Computed values

HISS run on interstitial H near the interface of pseudomorphic Ge on Si(001), 5.8 Å into the Ge from interface 1, bonded to 2 Ge at charge +1, bonded to 1 Ge at charge -1 (remark: one site in one model; shallow levels aren't counted) finished: stable charge with the Fermi level at the VBM of Ge = 1 e, stable charge with the Fermi level at the CBM of Ge = -1 e
TASK run on a Ge dangling bond (backed by three O) near the interface of GeO2 on Ge(111), 5.9 Å into the amorphous GeO2 from interface 2 (remark: one site in one model; shallow levels aren't counted; its depth differs with its charge) finished: stable charge with the Fermi level at the VBM of Ge = 1 e, stable charge with the Fermi level at the CBM of Ge = -1 e